Computed values

Within GGA-PBEsol, interphase-boundary diffusion of Mg along the coincidence-matched Cu(111)/Ru(0001) interface (13:12 surface unit cells, twist angle 16.1°, in-plane strain in Ru of -2.7% and -2.7%) (remark: the same calculation in r2SCAN missed its lab check; an idealized interface) is found to have a migration energy of the Mg–vacancy pair on Cu sites along [-101] of 0.84 eV and a migration energy of the Mg–vacancy pair on Cu sites along [1-21] of 0.84 eV.